Formula & Symmetry & observed & Functional & Remark & Heat of formation [eV atom⁻¹] \\
\hline
Pd₃S & Cmcm, #63 & - & HSE & doubtful: it includes the strain energy of another functional's geometry & -0.39 \\
Lu₄C₃ & I4̄3d, #220 & - & AM05 & doubtful: it includes the strain energy of another functional's geometry & -0.38 \\
TlBr & P6₃/mmc, #194 & TlBr (Pm-3m): formation enthalpy -41.4 kcal/mol (single crystal, 298 K) & GGA-PBEsol & - & -0.87 \\
wurtsalt ZnZrN₂ & - & - & GGA-PBEsol & - & -1.02 \\